Calculated properties

HfO2 in Pca21, vacancy of Hf, net spin 0 μB at charge 0 and 1 μB at charge -1; HSE06 (remark: the same atoms are lower as another defect; a lower electronic state was found; the carrier changes its orbital on the way; one vibration describes it poorly; such barriers missed their lab check, and real ones can be far lower); Marcus electron-capture barrier, q = 0 0.11 eV; classical activation energy for hole capture at charge -1, from the CC diagram 0.37 eV; hole capture barrier from Marcus theory (initial charge state -1) 0.21 eV
silicon (Si), antimony-nitrogen pair (Sb_Si–N_i), net spin 0 μB at charge +2 and 1 μB at charge +1; r2SCAN (remark: other motions may carry the capture; one charge would lose its carrier to a band; such barriers missed their lab check, and real ones can be far lower); Marcus electron-capture barrier, q = +2 1.18 eV